Computed values

Si–C bond cleavage in Si(OH)F<sub>2</sub>-CH<sub>2</sub>SiH<sub>3</sub> (SiC or SiCO cluster model) via acid hydrolysis with H<sub>3</sub>O⁺ in water, microsolvated by 3 extra waters, 1 mol/L etchant, associative route by PBE0-D3(BJ)/SMD//B3LYP-D4 (remark: this method missed its lab check; a structure keeps a stray imaginary mode; probably too high, as the hydronium must stay beside the bond) -> relative Gibbs energy of the intermediate adduct (25 °C, separated reactants taken as zero) 58.0 kJ/mol
monoclinic Ga<sub>2</sub>O<sub>3</sub>, vacant O site, O site, CN = 3 (Ga), d<sub>avg</sub> = 1.91 Å, M = 0 μB (q = +2), 1 μB (q = +1), metastable at q = +2 by HISS (remark: one charge is never the lowest (negative U); one vibration describes it poorly; the host also self-traps holes; from an extrapolated curve; such barriers missed their lab check, and real ones can be far lower) -> activation barrier for capture of a hole at charge +1, Marcus model 0.42 eV
Si(100)-(2×1):H with one H on each dimer atom, etch step (*Si)2(*SiH)GeF + HF(g) + H2O(g) → (*Si)2GeF2 + *SiH2 + H2O(g) (HF breaking the Ge-Si dimer bond, with H2O as the proton's relay; Ge in place of the reacting Si atom), cell area 1.18 nm² by ωB97M-V//r2SCAN+rVV10 (remark: not checked against measurements) -> total co-adsorption energy of the two molecules in the initial state, negative for binding -0.90 eV, E<sub>rxn</sub>, isolated reactants to isolated products -0.75 eV, energy of the adsorbed products relative to the separated reactants, before desorption -1.08 eV, desorption energy (E<sub>des</sub>) of the gas-phase product 0.33 eV
F-precovered Ir(111) (7.8 F per nm²) with adsorbed Si<sub>2</sub>H<sub>6</sub>, A = 1.03 nm² by r2SCAN+rVV10//rev-vdW-DF2 (remark: the same calculation in rev-vdW-DF2 missed its lab check on clean surfaces; an adsorbed state may be short-lived; only a state on top of the layer, and a chemisorbed one may have been missed; it may split as it lands) -> surface binding energy of the adsorbate, E<sub>b</sub> (negative if bound) -0.29 eV
Langmuir–Hinshelwood reaction NH(a) + O(a) → OH(a) + N(a) on the Si-terminated (011) face of IrSi (Miller indices for b < a < c) by rev-vdW-DF2 -> d(N–H) at the transition state for the bond being cleaved 1.21 Å, transition-state H–O distance for the bond being formed 1.34 Å, ν‡ (magnitude of the imaginary frequency, fixed slab) 976 cm^-1, q<sub>Bader</sub>(ads) at the TS -2.32 e, ΔZPE‡ (forward) -0.11 eV
alpha-quartz SiO2 (P3221), Al on Si's site next to F on O's site, charge -1, spin 1/2, about C1 symmetry, nucleus: Si with 3 O at 1.63 to 1.65 Å, with the most spin by r2SCAN on HSE06 geometries (remark: this charge is never the stable one; the isotropic part lacks core polarization) -> ²⁹Si a<sub>iso</sub> -1226 MHz, silicon-29 dipolar hyperfine coupling constant (A∥ − A<sub>iso</sub>)/2 -50.0 MHz
the aqueous equilibrium [Ge(HO2)(OH)4]⁻ + H2O ⇌ [Ge(HO2)(OH)5]²⁻ + H⁺, ligand, in any protonation state: peroxide by r2SCAN-D4/SMD//B3LYP-D4 with 12 explicit outer waters (remark: the same calculation in ωB97M-V/SMD missed its lab check; the method's mean absolute error on like measurements is 2.6 log units) -> pK_a at 25 °C 8.1
gas-phase reaction Si(CH3)3(NHSi(CH3)3) + cyclo[NHSiH2NHSiH2] → Si(CH3)3(NHSiH2NHSiH2NHSi(CH3)3), second reactant: a molecular model of a silazane ring of two Si; surface modeled: silicon nitride by ωB97X-D3(BJ) -> Hirshfeld charge on the less positive Si at the reaction site in the product 0.40 e, Hirshfeld charge on the more positive Si at the reaction site in the product 0.42 e
gas-phase reaction NbOCl3 → NbOCl2 + Cl by r2SCAN-D4//PBE0-D3(BJ) (remark: not checked against measurements) -> Δ<sub>r</sub>H(298 K) 450.0 kJ/mol
the gas-phase dissociative ionization e⁻ + ZrCp(NMe2) → Zr(NMe2) + Cp⁺ + 2 e⁻ by ωB97M-V//ωB97X-D3(BJ) (remark: not checked against measurements; a ground state's spin is unsure) -> thermochemical threshold E<sub>th</sub>(0 K) 12.69 eV
the reaction CH2CHCHCH2* → CH2CHCHCH* + H* on Mo(110) by RPBE//rev-vdW-DF2 (remark: not checked against measurements) -> energy change of the surface reaction, each species adsorbed on its own -0.38 eV
amorphous TiO<sub>2</sub> surface with an OH density of 4.1 nm⁻², reaction O-H* + Mo(NtBu)2(NMe2)2 → O-Mo(NtBu)2(NMe2)* + HNMe2 (Mo(NtBu)2(NMe2)2 = bis(tert-butylimido)bis(dimethylamido)molybdenum), supercell area of 1.46 nm² by r2SCAN+rVV10 (remark: one patch of a glass that a learned potential made) -> final-state (FS) bond length of the new Mo–O bond 2.05 Å
hexagonal WC by RPBE + Boltzmann transport (remark: the same calculation in r2SCAN missed its lab check) -> electrical resistivity due to phonon scattering at 295 K, current along a 13.2 μΩ cm, ρ<sub>ph</sub> along the c axis at 295 K 12.8 μΩ cm, direction-averaged phonon-limited resistivity at 295 K 13.1 μΩ cm
gas-phase DEA pathway from CrO<sub>2</sub>(NH<sub>2</sub>)<sub>2</sub> to the fragment anion NH<sub>2</sub>⁻ and its neutral counterpart CrO<sub>2</sub>(NH<sub>2</sub>) by PBE0-D3(BJ)//ωB97X-D3(BJ) (remark: not checked against measurements; the double hybrid and the other functionals disagree; a structure keeps a stray imaginary mode) -> thermochemical threshold E<sub>th</sub>(0 K) 2.03 eV
an extra Cu atom in amorphous As2Se3, charge -1, mean over cells' lowest sites by DFT-r2SCAN (remark: this method missed its lab check; a learned potential made the glass; the guest binds to a flaw of the glass in some cells) -> minimum interatomic distance to Cu 2.34 Å
amorphous HfO<sub>2</sub> surface with an OH density of 6.7 nm⁻², reaction O-H* + Hf(NO3)4 → O-Hf(NO3)3* + HNO3, supercell area of 1.19 nm² by r2SCAN+rVV10 (remark: one patch of a glass that a learned potential made) -> final-state (FS) bond length of the new Hf–O bond 2.05 Å